RbMnS₂ (space group No. 119), in the RbMnSe₂ lattice by SCAN+rVV10 → total magnetic moment per atom 1.0 μB per atom